Within r2SCAN, diffusion of interstitial Mn in Pd2Si [No. 189] (remark: not checked against measurements) is found to have a barrier to migration parallel to the (001) plane of 2.98 eV, an upper limit on the migration energy for diffusion in all three dimensions of 3.46 eV and a dissolution energy of Mn at the rate-limiting saddle point (reference: bulk manganese) of 3.18 eV. The etch step (*N)2(*NH)TiF + HF(g) + H2O(g) → (*N)2TiF2···*NH2 + H2O(g) (HF adding across the Ti-N back bond (to *NH), with H2O as the proton's relay; Ti in place of the reacting Si atom) on (0001) surface of β-Si3N4 terminated by NH2 (6.0 nm⁻²) and NH (6.0 nm⁻²) (simulation cell of 1.50 nm²) was studied in HSE06-D3(BJ)//r²SCAN+rVV10 with a CCSD(T) cluster correction (remark: r2SCAN+rVV10 missed its lab check on barriers; a lower path may exist), where its activation barrier relative to the adsorbed reactants equals 1.15 eV. gaseous POBr2 (name: dibromooxophosphorus) was studied in binary-encounter-Bethe (BEB) theory on G0W0 levels//ωB97X-D3(BJ) (remark: this method missed its lab check), where its peak electron-impact TICS equals 12.5 Å². Within r2SCAN, Os migration by the interstitial mechanism in Ni2Si [Pnma] (axes b < a < c) (remark: not checked against measurements) is found to have a diffusion barrier along [010] of 2.04 eV and a dissolution energy of Os at the rate-limiting saddle point (reference: bulk osmium) of 5.79 eV. An O atom (neighbours Ga at 1.85 Å (which has 4 O), In at 2.02 Å (5 O), In at 2.08 Å (5 O)) in amorphous InGaZnO4 of low density (5.24 g/cm³) (defect-free, quenched sample 6, 1 eV broadening, energy scale calibrated to ZnO's measured peak) was studied in LAK with a full core hole on r²SCAN geometries (remark: not checked against measurements; a learned potential made the glass), where its peak absorption cross section at the oxygen K edge (1st peak out of 4) equals 0.70 Mb, its oxygen K-edge photoabsorption cross section at peak 2 of 4 equals 0.80 Mb, its maximum cross-section of the 3rd of 4 peaks in the O K-edge absorption spectrum equals 0.97 Mb and its O K-edge XAS peak cross-section (peak 4 of 4) equals 0.32 Mb. the gas-phase ligand-exchange reaction YCl3 + AlH(CH3)2 → YHCl2 + Al(CH3)2Cl was studied in collision-limit rate theory on ωB97M-V//ωB97X-D3(BJ) (remark: not checked against measurements; no saddle was found, and the real rate may be far lower; the pair may be trapped as a complex), where its upper bound on log10(k_∞/cm³ molecule⁻¹ s⁻¹) at 100 °C equals -16.6, its upper bound on log10(k_∞/cm³ molecule⁻¹ s⁻¹) at 200 °C equals -14.9, its upper bound on log10(k_∞/cm³ molecule⁻¹ s⁻¹) at 300 °C equals -13.7 and its upper bound on log10(k_∞/cm³ molecule⁻¹ s⁻¹) at 400 °C equals -12.9. Within RPBE//rev-vdW-DF2, HCO on chd-precovered Ru(0001) (1.3 chd/nm²) (1.59 nm² cell, chd: 1,3-cyclohexadiene) (remark: the same calculation in rev-vdW-DF2 missed its lab check on clean surfaces; an adsorbed state may be short-lived; the search may have missed a lower arrangement of the layer; the clean surface's cell may differ in width) is found to have a shift in adsorption energy vs. the clean surface (positive if weaker) of 0.00 eV. An Au-for-Ti substitution (Au(Ti)) in rutile (TiO2) (magnetic moment 1 μB in charge state 0 and 0 μB in charge state -1, metastable configuration in charge states 0 and -1) was studied in HISS (remark: one charge is never the lowest (negative U); depends on the cell's size; the host also self-traps holes; a lower state was found; such values missed their lab check), where its E_em for hole capture at q = -1 (vertical, if radiative) equals 0.69 eV and its vertical optical transition energy for hole ionization at q = 0 equals 3.14 eV. Within HSE06 ΔSCF on r²SCAN geometries, the Li-vacancy pair (Li(Al)–V(N)) in 2H-AlN (charge -1, atom: Li with 3 N at 1.97 to 1.99 Å, part of the defect) (remark: such values missed their lab check, which had only other elements) is found to have a Li 1s core-level shift with respect to Li_Al in the -2 charge state of 0.98 eV. Within ωB97M-V/SMD//B3LYP-D4, the aqueous Ge(OGeH3)2(OH)-OGeH3 + HF2⁻ reaction (Ge–O cleavage, GeO2 cluster model) (microsolvated by 3 extra waters, 1 mol/L etchant, associative route) (remark: this method missed its lab check) is found to have a relative Gibbs energy of the pre-reactive complex (25 °C, separated reactants as zero) of 15.5 kJ mol⁻¹, a free energy of the Ge–F bond-forming transition state TS1 relative to the isolated reactants at 25 °C of 35.8 kJ mol⁻¹, a Gibbs free energy at 25 °C of adduct intermediate Int1 referenced to the infinitely separated reactants of 14.2 kJ mol⁻¹, a ΔG(IM2) relative to isolated reactants (adduct, T = 25 °C) of 14.0 kJ mol⁻¹ and a free energy of the product complex with respect to the isolated reactants at 25 °C of -6.0 kJ mol⁻¹. Within HSE06, interstitial O near the interface of amorphous Al2O3 on amorphous SiO2 (2.6 Å into the amorphous Al2O3 from interface 1, bonded to 1 Al + 1 Si at charge +1, bonded to 1 Al + 1 Si at charge -2) (remark: one site in one model; the defect moves or rebonds away from this site) is found to have a net magnetic moment (spin only) in charge state +1 of 1 μ_B, a nearest-neighbor distance of the O atom, to Si, charge state +1 of 1.598 Å, an IAO atomic charge of O for the defect in charge state +1 of -0.91 e and a largest atomic Hirshfeld spin population, on O, charge state +1 of 0.55 μ_B. Within optB88-vdW//rev-vdW-DF2, the reaction Mo((CH3)3CN)2(N(CH3)2)2* → Mo(CH3C(CH2)(CH3)N)((CH3)3CN)(N(CH3)2)2* + H* on Si-terminated tetragonal MoSi2(112) precovered with 3.6 I per nm² (in-plane cell area 1.65 nm²) (remark: the same calculation in rev-vdW-DF2 missed its lab check on clean surfaces' barriers; the barrier may be too high, as the path starts above the reactants' lowest state) is found to have an intrinsic activation energy of the surface step, from the adsorbed reactant of 2.13 eV. Within rev-vdW-DF2, Rh-doped Pt(111) (one substitutional dopant, site 4.6 Å below the surface) is found to have a z(Rh) − z(top atoms of clean surface) of -4.58 Å, a shift of Rh from its lattice site of 0.01 Å, a Rh–Pt NN distance of 2.77 Å, a q_Bader(Rh) of 0.25 e and a maximum displacement of the host atoms of 0.03 Å. Within PBE0-D3(BJ)//ωB97X-D3(BJ), the gas-phase ligand-exchange reaction SnH2(CH3)2 + AlH3 → SnH3(CH3) + AlH2(CH3) (remark: not checked against measurements) is found to have an enthalpy of reaction at 298 K of -22.7 kJ mol⁻¹. Within r²SCAN on HSE06 geometries, Be on C's site next to Si on C's site in C [Fd-3m] (charge -1, spin 1/2, about C3v symmetry, nucleus: Si with 3 C at 1.75 Å and 1 Be at 1.86 Å, part of the defect and with the most spin) is found to have a net unpaired spin inside the atomic Voronoi polyhedron of 0.291 electrons. Within r2SCAN, Ni3Si [No. 221] (L1_2 structure, uniaxial tension along [110], all other stress components relaxed) (remark: past the first instability in r2SCAN) is found to have an energy relative to the unstrained structure at 12.5% tensile strain of 88.2 meV/atom. The Li-vacancy pair (Li(Ga)–V(O)) in β-Ga2O3 (net charge 0, O and Ga sites with O–Ga bond lengths of 1.84–1.94 Å (×3) and 1.84–1.87 Å (×4) respectively) was studied in r2SCAN (remark: such values missed their lab check, which had only other elements), where its initial-state Ga 2p core-level binding energy shift relative to the pristine crystal, averaged over 2 atoms at 3.0 Å from the defect center (lower value of 2 inequivalent site types at that distance) equals -0.40 eV and its mean Ga 2p BE shift vs. defect-free bulk in the initial-state approximation (2 atoms 3.0 Å from the defect centre, higher-valued of 2 groups at this distance) equals 0.72 eV. Within r²SCAN on r²SCAN+rVV10 geometries, intact adsorbed H2S on bare InP(110) (coverage 0.68 per nm²) is found to have a ΔE_vac (adsorbate-covered minus adsorbate-free surface) of -0.13 eV. A surface Al atom (bonded to 5 O, and to S of the adsorbate; 1.5 Å below the adsorbate-free surface's top heavy atom) beside reacted EtSH (split into C2H5S (on Al) and H (on O)) on hydroxylated α-Al2O3(1-102), with 4.1 terminal OH and 4.1 bridging OH per nm² (coverage 0.82 per nm²) was studied in r²SCAN ΔSCF on r²SCAN+rVV10 geometries (remark: its lab check passed, but had no case like this; other products may be lower), where its Al 2p3/2 CLS relative to the substrate component equals 0.00 eV, its initial-state Al 2p3/2 chemical shift referenced to the substrate signal equals 0.08 eV and its screening component of the substrate-referenced aluminum 2p3/2 binding-energy shift equals -0.08 eV. Within RPBE//r²SCAN+rVV10, the removal of one surface atom as Ge(g) on Ge(110) with 1 ML on-top H (one per top Ge) and 8.8 O/nm² adsorbed (surface area of 1.36 nm² per cell) (remark: not checked against measurements; an upper bound) is found to have a lowest-energy removal cost among the sites examined, any ligands taken off the surface of 4.51 eV. Cleavage along the (110) plane of ZrAl3 [No. 139] (D0₂₃ structure, cleavage through one atomic plane with its atoms split between the two halves, Al outermost on both sides) was studied in r²SCAN+rVV10 on r²SCAN geometries (remark: not checked against measurements; r2SCAN probably overstates the clean faces' magnetism; this cut was chosen for its relaxed work, and a flat one may break fewer bonds), where its unrelaxed cleavage energy (total for both faces) equals 4.18 J/m² and its peak cohesive stress in unrelaxed cleavage, approximated by the stress at r2SCAN's peak-stress opening equals 25.0 GPa. Within rev-vdW-DF2, the surface reaction SiClF2(a) → SiF2(a) + Cl(a) on the Si termination of HfSi(210) (unit cell axes b < c < a) (remark: not checked against measurements) is found to have a ΔE_rxn (species adsorbed separately) of -0.05 eV. an antiparallel bilayer of H-WTe2 on HfS2 in AbC BaB stacking (registry given bottom first, anions in caps, strained to a shared lattice constant a) was studied in r²SCAN+rVV10 (remark: not checked against measurements; rough, as the gap is nearly or fully closed), where its VBM energy at K with the top-side vacuum level set to zero equals -4.926 eV, its wavefunction weight on layer 1 from the bottom at the valence band edge E_v equals 0.00 %, its wavefunction weight on layer 2 from the bottom at the valence band edge E_v equals 100 %, its energy of the conduction band bottom at M with the top-side vacuum level set to zero equals -4.925 eV, its contribution of layer 1 from the bottom to the conduction band minimum equals 100 % and its contribution of layer 2 from the bottom to the conduction band minimum equals 0.00 %. Within r2SCAN, one argon atom introduced into the amorphous Ti37Al27C36 structure (in one cell, at the highest saddle of the easiest endless path, with nearby atoms Al 2.55, Al 2.60, Al 2.65, Al 2.85, Al 3.07, Al 3.11, Al 3.22, Ti 3.45, Ti 3.56 Å away, without zero-point energy) (remark: not checked against measurements; for H in metallic glasses such barriers are mostly above the measured ones; a learned potential made the glass) is found to have an E_P per atom, from Ar gas of 6.66 eV. Within ωB97X-D3(BJ), the gas-phase oxidative addition TaHCp2 + H2O → TaH2Cp2(OH) (remark: the path may end in a higher isomer of the product) is found to have a molar reaction entropy Δ_rS at T = 298 K and p = 1 bar of -167.8 J/(mol K) and a ZPE correction to ΔH_rxn of 9.2 kJ mol⁻¹. The Al-Cl pair (Al(Si)–Cl(C)) in 4H-SiC [No. 186] (4H phase, S = 1/2 center at the C h site and Si k site, net charge -1 e, local symmetry close to C1) was studied in HSE06, where its total spin population on the Al atoms equals 0.00 electrons, its total spin population on the C atoms equals 0.29 electrons, its total spin population on the Cl atoms equals 0.02 electrons and its total spin population on the Si atoms equals 0.69 electrons. the gas-phase ligand-exchange reaction SiBr4 + SiH(CH3)3 → SiHBr3 + SiBr(CH3)3 was studied in PW6B95-D3(BJ)//ωB97X-D3(BJ) (remark: not checked against measurements), where its enthalpy of reaction at 298 K equals -29.6 kJ mol⁻¹. Within HSE06 ΔSCF, a Hf atom (bonded to 6 O at 1.96 to 2.41 Å; 2.1 Å from the defect's centre; 5.2 Å into the amorphous HfO2 from the other interface) at an O vacancy (charge 0; 5.5 Å into the amorphous HfO2 from the interface) in a stack of all-amorphous HfO2-on-In3GaZn2O8 stack (remark: atoms' shifts narrowly missed their lab check; one small model of the interface; the frozen core made Hf's shifts 21% too large in test molecules) is found to have a Hf 4f XPS peak shift toward higher binding energy from the average position inside the amorphous HfO2 before the defect is introduced of -1.13 eV. Within HSE06, N on O's site near the interface of Al2O3 on GaN(0001) (1.8 Å into the amorphous Al2O3 from interface 2, the N face, (000-1), of GaN against Al2O3, at a site bonded to 3 Al, Fermi level at the VBM of GaN, against N2 molecules and O2 molecules) (remark: one site in one model; a lower electronic state wasn't relaxed; includes a wider rearrangement of the stack; not checked against measurements) is found to have an E_form(q = +3) of 4.46 eV. the SiH3 adsorbate on the Si termination of TiSi2(111) (C54 structure) with an existing iodine adlayer of 6.6 atoms nm⁻² (in-plane cell area 1.36 nm²) was studied in r²SCAN+rVV10//rev-vdW-DF2 (remark: the same calculation in rev-vdW-DF2 missed its lab check on clean surfaces; the surface itself rearranges), where its ΔE_form (ref. SiH4(g) and H2(g)) equals 0.11 eV and its shift in adsorption energy vs. the clean surface (positive if weaker) equals 0.54 eV. Within rev-vdW-DF2, an ordered monolayer of the thiol C6HF5S (R-SH → RS* + ½ H2, R = pentafluorophenyl) on clean iridium (111) surface (grafting density 3.14 molecules/nm², 2 per simulation cell) (remark: not checked against measurements; a thicker slab probably binds a little more strongly; a ring has leant over, and binds through its carbons) is found to have an energy change per molecule on reaction of the gas with the uncoated surface (negative if energy is released) of -1.95 eV and an energy change per unit area on reaction of the gas with the uncoated surface (negative if energy is released) of -6.1 eV/nm². Within r2SCAN, an H atom (of a hydroxyl; nearest O at 0.970 and 2.08 Å; its O has In at 2.17 Å (which has 6 O), In at 2.18 Å (6 O), Zn at 2.19 Å (4 O)) at an O vacancy holding two H (charge +2; as one H on metal and a hydroxyl; the missing O was bonded to 1 In and 3 Zn; nearest metals Zn at 1.7 Å, In at 1.9 Å, Zn at 2.2 Å, Zn at 2.7 Å and In at 3.3 Å) in amorphous In-Zn oxide (In:Zn = 1:2) (remark: such values missed their lab check, which had only other elements; a learned potential made the glass) is found to have a ²H quadrupole coupling constant C_Q of 0.286 MHz and an EFG asymmetry parameter η of 0.04.